ilmenite-type LiNbO3 (R-3); evGW0@r²SCAN; theoretical largest energy gap near the Fermi level: 6.155 eV; theoretical HOMO-LUMO energy gap ΔEHL: 6.155 eV [measured: LiNbO3 (R3c): optical gap = 3.78 eV]
PrTiGe (P4/nmm), (100) surface, 4.0 Å film; PBEsol+SOC; maximum local spin moment: 2.164 Bohr magnetons; largest single-atom μ_orb (magnitude): 1.572 Bohr magnetons